Calculated properties

When the (110) ZnO surface (space group I4/m) (17.4 Å thick film) is calculated with WC (remark: doubtful: it includes the strain energy of another functional's geometry), the surface energy is 0.63 J/m2.
When the (110) Ta$_4$WMo surface (space group P4/mmm) (6.8 Å thick film) is calculated with r²SCAN, the surface energy is 2.88 J/m2.
When the (110) FePd$_4$ surface (space group I4/m) (8.6 Å thick film) is calculated with optPBE-vdW (remark: doubtful: it includes the strain energy of another functional's geometry), the surface energy is 1.76 J/m2.
When the (110) surface of Nb5Mn4Ru (space group P4/mmm) (6.5 Å film) is calculated with HISS (remark: doubtful: it includes the strain energy of another functional's geometry), the surface energy is 1.53 J/m2.
We ran SevenNet-l3i5 (machine-learned potential) on the (101) Ba$_2$CaCu$_2$ZnO$_6$ surface (space group P4/mmm) (3.7 Å thick film) and found that its surface energy is 0.56 J/m2.
We ran r²SCAN on the (11$\bar{2}$0) Zn$_3$Al surface (space group R$\bar{3}$m) (7.0 Å thick film) and found that its surface energy is 0.86 J/m2.
We ran HISS+SOC on the (001) Ta$_2$MoGe$_2$Si$_4$ surface (space group C2) (13.2 Å thick film) (remark: doubtful: it includes the strain energy of another functional's geometry) and found that its surface energy is 2.23 J/m2.
When the (001) surface of NiZnAs (space group P4/nmm) (22.1 Å film) is calculated with SevenNet-l3i5 (machine-learned potential), the surface energy is 0.46 J/m2.
We ran PET-OMAD-S (machine-learned potential) on the (100) surface of LaGa2Al4 (space group Cmmm) (4.2 Å film) and found that its surface energy is 0.84 J/m2.
When the (010) Zr$_8$N$_2$O surface (space group C2/m) (11.5 Å thick film) is calculated with HSE12s (remark: doubtful: it includes the strain energy of another functional's geometry), the surface energy is 2.24 J/m2.
When the (100) surface of NaAlI4 (space group I-4) (14.3 Å film) is calculated with r²SCAN+rVV10 (remark: doubtful: it includes the strain energy of another functional's geometry), the surface energy is 0.08 J/m2.
We ran r²SCAN on the (10$\bar{1}$1) Ti$_2$Au$_2$C surface (space group R$\bar{3}$m) (5.2 Å thick film) and found that its surface energy is 1.61 J/m2.